Calculated properties

crystal; symmetry; case; functional; remark; zero phonon line (hole capture at charge -1) [eV]; relaxation energy (hole capture at charge -1) [eV]; mean phonon energy (hole capture at charge -1) [meV]; lower bound on the Huang Rhys factor (hole capture at charge -1); classical barrier to nonradiative capture (hole capture at charge -1) [eV]; emission width at 300 K (hole capture at charge -1) [eV]
Zn7MgSe8; F-43m; Ni substituting for Mg, alloy with an ordered atomic arrangement; r²SCAN with HSE06 band edges; this method missed its lab check on levels; 1.97; 0.19; 23; 8.3; 4.16; 0.24